DFT results

With r²SCAN+rVV10, we obtain for triclinic C<sub>13</sub>H<sub>13</sub>ClN<sub>4</sub>O<sub>6</sub> (space group No. 2) an average QTAIM atomic volume of C of 9.4 Å³, an average QTAIM atomic volume of H of 5.3 Å³, an average QTAIM atomic volume of O of 15.8 Å³, an average QTAIM atomic volume of N of 13.1 Å³ and an average QTAIM atomic volume of Cl of 5.5 Å³.
With r²SCAN, we obtain for orthorhombic CoPt<sub>3</sub> (space group No. 25) a bandgap calculated with spin–orbit coupling (SOC) of 0.00 eV.
Calculations on triclinic C<sub>14</sub>H<sub>12</sub>ClNO<sub>3</sub>S (space group No. 2) with r²SCAN+rVV10 yield an electron m* at 16° relative to [110] of 3.5 m_0 and an electron m* at 10° relative to [1−10] of 10 m_0.
With r²SCAN, we obtain for cubic Rb<sub>4</sub>LiAg<sub>3</sub>F<sub>12</sub> (space group No. 229) an average electron effective mass of 0.76 m_0.
With r²SCAN+rVV10, we obtain for monoclinic La<sub>6</sub>SnAs<sub>2</sub>Se<sub>3</sub> (space group No. 12) an imaginary part of the interband dielectric function at 0.5 eV of 6.5, an imaginary part of the interband dielectric function at 0.75 eV of 3.4, an imaginary part of the interband dielectric function at 1 eV of 3.6, an imaginary part of the interband dielectric function at 1.25 eV of 5.4, an imaginary part of the interband dielectric function at 1.5 eV of 6.2 and an imaginary part of the interband dielectric function at 2 eV of 4.8.
With r²SCAN, we obtain for hexagonal Nb<sub>4</sub>InC<sub>2</sub>N (space group No. 187) a V<sub>zz</sub>(In) of -23.5 ×10²¹ V/m², an electric field gradient asymmetry η at the indium nucleus of 0.00, an unsigned quadrupole coupling constant (QCC) of In of 438 MHz, a highest-frequency In NQR line of 73.1 MHz, a V<sub>zz</sub>(C) of 0.34 ×10²¹ V/m² and an electric field gradient asymmetry η at the carbon nucleus of 0.00.
Calculations on YbCoB5O10 (space group P21/c) with r²SCAN+U yield a V<sub>zz</sub>(Co) of 7.12 ×10²¹ V/m², an electric field gradient asymmetry η at the cobalt nucleus of 0.67, an unsigned quadrupole coupling constant (QCC) of Co of 72.3 MHz and a highest-frequency Co NQR line of 14.8 MHz.
With r²SCAN+rVV10, we obtain for tetragonal Cu<sub>2</sub>BeSiTe<sub>4</sub> (space group No. 121) a V<sub>zz</sub>(Cu) of -1.41 ×10²¹ V/m², an electric field gradient asymmetry η at the copper nucleus of 0.00, an unsigned quadrupole coupling constant (QCC) of Cu of 7.51 MHz, a highest-frequency Cu NQR line of 3.75 MHz, a V<sub>zz</sub>(Be) of 0.049 ×10²¹ V/m² and an electric field gradient asymmetry η at the beryllium nucleus of 0.00.
Calculations on hexagonal TbPdTl (space group No. 189) with r²SCAN yield an imaginary part of the interband dielectric function at 0.5 eV of 38, an imaginary part of the interband dielectric function at 0.75 eV of 31, an imaginary part of the interband dielectric function at 1 eV of 34, an imaginary part of the interband dielectric function at 1.25 eV of 23, an imaginary part of the interband dielectric function at 1.5 eV of 24 and an imaginary part of the interband dielectric function at 2 eV of 20.
Calculations on Ca2Ti2O5Se2 (space group C2/m) with r²SCAN yield a B<sub>0</sub> of 91 GPa.
Calculations on monoclinic C<sub>14</sub>H<sub>12</sub>Br<sub>2</sub>CoO<sub>6</sub> (space group No. 15) with r²SCAN+rVV10 yield a net magnetization of 0.09 μB per atom.
With r²SCAN, we obtain for Y6AgAl5 (space group Cmmm) a B<sub>0</sub> of 67 GPa.
Calculations on cubic BiMn<sub>3</sub>O<sub>8</sub> (space group No. 212) with r²SCAN+U yield an electron effective mass for density of states calculations of 0.82 m_0, a 300 K effective density of conduction-band states N<sub>C</sub> of 1.9e+19 cm^-3, an energy difference from the first conduction band to the next with the same spin of 0.24 eV, an energy separation to the opposite-spin conduction band minimum of 1.76 eV, a hole effective mass of 2.3 m_0 and a DOS effective mass m*<sub>DOS</sub> (holes) of 5.4 m_0.
Calculations on monoclinic MgAg<sub>5</sub>Ga<sub>6</sub> (space group No. 12) with r²SCAN yield an atomic volume of 17.4 Å³/atom.
Calculations on monoclinic Tl<sub>3</sub>La<sub>2</sub>YS<sub>6</sub> (space group No. 12) with r²SCAN+rVV10 yield an atomic volume of 27.8 Å³/atom.
Calculations on monoclinic SeBr<sub>2</sub>Cl<sub>3</sub>F<sub>6</sub> (space group No. 12) with r²SCAN+rVV10 yield an atomic volume of 22.3 Å³/atom.